With r2SCAN, we obtain for Ba₂Pd(PO₄)₂ [C2/m] a 44 component of the elastic stiffness tensor in Voigt notation of 16.2 GPa, a 55 component of the elastic stiffness tensor in Voigt notation of 26.4 GPa, a 66 component of the elastic stiffness tensor in Voigt notation of 21.8 GPa, a 15 component of the elastic stiffness tensor in Voigt notation of 1.0 GPa, a 25 component of the elastic stiffness tensor in Voigt notation of 7.8 GPa and a 35 component of the elastic stiffness tensor in Voigt notation of -5.9 GPa.